Computed values

RPBE//r2SCAN+rVV10 gives the reaction H2O(g) → OH* + H* (dissociative adsorption) at the two atoms of the upper terrace's last dimer (bare Si and bare Si) on otherwise H-covered Si(001)-2×1 with rebonded SB steps (4.73 nm² cell) (remark: not checked against measurements) a reactant adsorption energy (negative if bound) of -0.32 eV and an E_rxn (product vs. separated reactants) of -2.22 eV.
ωB97M-V//r2SCAN+rVV10 gives the reaction O-H* + HfCl4 → O-HfCl3* + HCl (first ligand exchange) on amorphous SiO2 with 4.1 OH per nm² (1.45 nm² cell) (remark: not checked against measurements; one patch of a glass that a learned potential made; the reference surface relaxed to a lower form) a reactant adsorption energy (negative if bound) of -1.32 eV, an E_rxn (separated products vs. separated reactants) of -0.64 eV, a reaction energy from separated reactants to adsorbed products, before desorption of -1.03 eV and a desorption energy E_des (gaseous product) of 0.39 eV.
HSE06-D3(BJ)//r2SCAN+rVV10 with a ωB97M-V cluster correction gives the etch step (*Ge)(*GeH)(*Si)Si(OH) + HCl(g) → (*Ge)(*GeH)(*Si)SiCl + H2O(g) (HCl replacing OH) on Si0.5Ge0.5(100) with each Si–Ge dimer capped by OH at Si and H at Ge, alternating sides along the row (target Si bound before the step to O at 1.66 Å, another Si at 2.36 Å and two Ge neighbours at 2.40 and 2.47 Å, 1.66 Å bond severed, in-plane cell area 1.22 nm²) (remark: not checked against measurements; one random arrangement of the alloy) an E_ads of the reactant (negative if bound) of -0.42 eV, an energy of reaction for infinitely separated reactants and products of -0.25 eV, a reaction energy from separated reactants to adsorbed products of -0.64 eV and a desorption energy E_des of the volatile product of 0.39 eV.
RPBE//r2SCAN+rVV10 predicts that the reaction AsH3(g) + Cl* → AsH2* + HCl(g) (exchange with a surface group; the two bonds swap partners) at a surface Ge atom on Cl-covered Ge(111) (1.25 nm² cell) (remark: not checked against measurements) has a reactant adsorption energy (negative if bound) of 0.06 eV, an E_rxn (separated products vs. separated reactants) of 0.08 eV, a reaction energy from separated reactants to adsorbed products, before desorption of 0.11 eV and a desorption energy E_des (gaseous product) of -0.03 eV.
rev-vdW-DF2//r2SCAN+rVV10 gives the reaction OH* + EtSH → SEt* + H2O (surface group's replacement) on hydroxylated m-HfO2(-111) with 2.3 terminal and 2.3 bridging OH groups per nm² (periodic surface cell, 1.31 nm²) (remark: not checked against measurements) a reactant adsorption energy (negative if bound) of -0.97 eV, an E_rxn (separated products vs. separated reactants) of 0.11 eV, an energy of the separated products relative to the separated reactants, at the best site found of -0.10 eV, a reaction energy from separated reactants to adsorbed products, before desorption of -0.84 eV and a desorption energy E_des (gaseous product) of 0.95 eV.
HSE06-D3(BJ)//r2SCAN+rVV10 predicts that the etch step CF4(g) → CF2 (on 1 N) + 2 F (each on 1 Si) (CF4 breaking its C-F bond) on clean β-Si3N4(0001) (1.50 nm^2 surface supercell) (remark: not checked against measurements; the surface is metastable, as it has a lower form) has a reactant adsorption energy before reaction (negative means binding) of -0.27 eV and a product energy with respect to the separated reactants of -4.67 eV.